DFT results

## clean (100) surface of MgO, surface Mg atom (bonded to 5 O, and to O of the adsorbate; 0.1 Å above the adsorbate-free surface's top heavy atom) beside intact adsorbed iPrOH, coverage 0.71 per nm²
r2SCAN+rVV10 results
min. Mg-O bond distance: 2.07 Å
largest bond length d(Mg–O): 2.20 Å
Mg(surface)-O(adsorbate) bond distance: 2.18 Å